| Formula | Symmetry | Case | Method | Electron affinity [eV] |
|---|---|---|---|---|
| ordered CdS0.2Se0.8(100) surface | I-4, No. 82 | t_film = 19.1 Å | r²SCAN+D3(BJ)-ATM | 4.98 |
| Cs2FeH6Na(11-20) surface | P-3m1, No. 164 | t_film = 12.3 Å | optPBE-vdW | 2.35 |
| PbSnSe2 | P4/nmm | (001) surface, 12.1 Å film | HSE03 | 3.21 |
| BeNaP(100) surface | P4/nmm, No. 129 | t_film = 13.1 Å | rMGGAC | 1.76 |
| IO2PbSb(110) surface | P21/m, No. 11 | t_film = 11.0 Å | HSE06 hybrid DFT | 3.20 |
| F6K2NaSc(100) surface | I4/m, No. 87 | t_film = 8.9 Å | r2SCAN meta-GGA | 1.53 |
| Ge2MgO6Sn(001) surface | C2/c, No. 15 | t_film = 5.4 Å | r²SCAN+rVV10 | 2.66 |
| AlB3N4 | R3m | (11-20) surface, 5.4 Å film | WC | 2.37 |
| O2SnZn(001) surface | P-1, No. 2 | t_film = 13.3 Å | r2SCAN meta-GGA | 3.63 |
| CSi3(11-20) surface | P-6m2, No. 187 | t_film = 8.5 Å | DFT (PBEsol) | 4.59 |
| Sr2ScBiO6 | R-3 | (11-20) surface, 5.8 Å film | HSEsol | 3.42 |
| caesium bromide | - | film with its surfaces parallel to the (10-10) planes, around 13 angstroms thick, outermost cesium swapped out for rubidium | DFT-LDA | 1.17 |
| strontium tungsten oxide | - | film with its surfaces parallel to the (010) planes, thickness t ≈ 12 Å (ordered-cell indices) | DFT (PBEsol) | 3.00 |
| BeCs4P2(10-10) surface | R-3m, No. 166 | t_film = 5.2 Å | HLE16 | 1.45 |
| aluminium monoselenide | P63mc, No. 186 | isolated sheet, 4-layer slab | r2SCAN meta-GGA | 3.92 |
| CsF2Tl(001) surface | C2/m, No. 12 | t_film = 16.2 Å | DFT (PBEsol) | 1.90 |
| orthorhombic GaLuO3(100) surface | - | t_film = 8.3 Å | SOGGA | 3.67 |
| WSTe | Pm | sheet, 1 layer | WC | 3.79 |
| CsSSe2V(010) surface | P-1, No. 2 | t_film = 6.6 Å | r²SCAN+rVV10 | 4.13 |
| ordered InP0.5As0.5(010) surface | Cm, No. 8 | t_film = 10.6 Å | r2SCAN meta-GGA | 4.04 |
| strontium dioxide(100) surface | Cmcm, No. 63 | t_film = 12.9 Å | r2SCAN meta-GGA | 1.33 |
| N2OTaY(010) surface | Pmc21, No. 26 | t_film = 18.4 Å | AM05 | 2.73 |
| diindium sulfide(10-10) surface | P31m, No. 157 | t_film = 11.4 Å | HSE06 hybrid DFT | 4.01 |
| HfSe3Tl2(010) surface | P21/m, No. 11 | t_film = 4.0 Å | HISS | 3.13 |
| Br6CdMn2 | - | Se_Br in a sheet, substitution level 1/24 | HSE06 hybrid DFT | 6.02 |
| Cd2HgS2Se(100) surface | Cmc21, No. 36 | t_film = 18.9 Å | r2SCAN meta-GGA | 4.69 |
| ordered CdS0.6Te0.4(100) surface | Imm2, No. 44 | t_film = 8.6 Å | DFT-LDA | 4.34 |
| BInN2(110) surface | I-42d, No. 122 | t_film = 9.5 Å | HSE06 hybrid DFT | 3.58 |
| MgRb2Se4Zn2(010) surface | C2/m, No. 12 | t_film = 8.0 Å | HISS | 2.67 |
| AlHPRb(11-20) surface | P63mc, No. 186 | t_film = 5.9 Å | HSE03 | 2.20 |
| BiLuO4(010) surface | C2/c, No. 15 | t_film = 16.4 Å | HSEsol+SOC | 6.02 |
| Sr2OTe | Cmcm | (110) surface, 12.2 Å film | DFT (PBEsol) | 2.60 |